{"formula": "hexagonal Bi3Y10Te3", "sg": "P-62m", "xc": "r2SCAN+rVV10", "electrons per atom (filled shells, Y 4d)": 2.3, "band centre from the Fermi level (filled shells, Y 4d) [eV]": -1.96, "electrons per atom (filled shells, Bi 6s)": 1.5, "band centre from the Fermi level (filled shells, Bi 6s) [eV]": -11.65, "electrons per atom (filled shells, Bi 6p)": 3.7, "band centre from the Fermi level (filled shells, Bi 6p) [eV]": -3.21}
{"formula": "monoclinic CrMgF5", "sg": "P21/c", "xc": "r2SCAN+U", "electrons per atom (filled shells, Cr 3d)": 3.8, "band centre from the valence band top (filled shells, Cr 3d) [eV]": -2.24, "electrons per atom (filled shells, F 2p)": 5.7, "band centre from the valence band top (filled shells, F 2p) [eV]": -3.82}
{"formula": "Hg3(SO4)2(OH)2·H2O", "sg": "C2/c", "xc": "r2SCAN+rVV10", "electrons per atom (filled shells, O 2p)": 5.0, "band centre from the valence band top (filled shells, O 2p) [eV]": -3.36}
{"formula": "orthorhombic BeZn3O4", "sg": "Pmn21", "xc": "r2SCAN meta-GGA", "electrons per atom (filled shells, Zn 3d)": 9.9, "band centre from the valence band top (filled shells, Zn 3d) [eV]": -4.51, "electrons per atom (filled shells, O 2p)": 5.3, "band centre from the valence band top (filled shells, O 2p) [eV]": -2.98}